DFT results

formula  space group  functional  remark  result
Ag$_{7}$P  Fm$\bar{3}$m, #225  HSE12  doubtful  N(E) within ~0.2 eV of E$_{F}$ 0.191 states/eV per atom
LaRhNiP2  I-4m2  r2SCAN  -  N(E) within ~0.2 eV of E$_{F}$ 0.731 states/eV per atom; intraband plasma frequency ω$_{p}$ (isotropic average) 3.895 eV; basal-plane Drude plasma energy ħω_p 3.210 eV; Drude plasma energy ħω_p along the c axis 4.992 eV; direction-averaged ρλ 13.58 10⁻¹⁶ Ω m²; in-plane ρ$_{0}$ × λ (⊥ c) 16.80 10⁻¹⁶ Ω m²